Computed values

MACE-MPA-0 (machine-learned potential) predicts that SnSi3O8 (Immm) (remark: without LO-TO splitting) has a top zone-centre optical mode of 910 1/cm.

PET-OMat-S (machine-learned potential) predicts that ZnMg2O3 (P-3m1, trigonal) (biaxial ε∥ = -2%, (0001) plane) (remark: without LO-TO splitting) has a top zone-centre optical mode of 619 1/cm.

DFT-PBE gives CaC2-type lanthanum dicarbide (P = 2 GPa) (remark: without LO-TO splitting) a top zone-centre optical mode of 1651 1/cm.

PET-OMAD-S (machine-learned potential) predicts that CuPd2Li (Fm-3m, cubic) (remark: without LO-TO splitting) has a top zone-centre optical mode of 389 1/cm.